Calculations on KC$_{2}$N$_{5}$H$_{4}$O$_{6}$ (P1, #1) with SevenNet-l3i5+D3(BJ) (machine-learned potential) (remark: doubtful: it relaxed to a cell whose proportions differ from the given one's by over 8%; without LO-TO splitting) yield a maximum zone-center phonon frequency (no LO-TO splitting) of 3665 cm⁻¹.
Calculations on HgCu$_{2}$SiS$_{4}$ (I-42m, #121) with MACE-MPA-0 (machine-learned potential) (remark: without LO-TO splitting) yield a maximum zone-center phonon frequency (no LO-TO splitting) of 460 cm⁻¹.